Computed values

compound	theory	calculated band gap (including any spin-orbit correction) minus the self-trapped hole level depth [eV]
ilmenite MgO$_3$Sn	derived from HSE06, and from the study of self-trapping (r2SCAN, with the carrier's self-interaction removed), with any spin-orbit correction	2.70